Simulation summary

We ran r2SCAN+rVV10 on the reaction O-[C5H13O2Si]* + Hf(MeCp)2Me(OMe) → O-Hf(MeCp)2(OMe)* + [C5H13O2Si]Me (Hf(MeCp)2Me(OMe) = methoxo(methyl)bis(methylcyclopentadienyl)hafnium) at a full inhibitor layer of trimethoxy(propyl)silane (bound by Si(nPr)(OMe)3 + H* → SiC5H13O2* + CH4O; 2.8 per nm²), less one molecule per cell, on a-SiO2 slab with 4.1 surface OH per nm² (A = 1.45 nm² per cell) (remark: not checked against measurements; a spectator ligand has slipped on or left its metal; an unconfirmed saddle; one patch of a glass that a learned potential made; the slab has a lower form) and found that its transition-state energy relative to the separated reactants is 1.56 eV and its surface reaction barrier starting from the adsorbed state is 2.44 eV.